GaMoB (Cmcm) was studied in r2SCAN meta-GGA, where its Mo 4d partial density of states at the Fermi level per eV per Mo atom equals 0.54, its Ga 4s partial density of states at the Fermi level per eV per Ga atom equals 0.019, its Ga 4p partial density of states at the Fermi level per eV per Ga atom equals 0.073 and its B 2p partial density of states at the Fermi level per eV per B atom equals 0.046.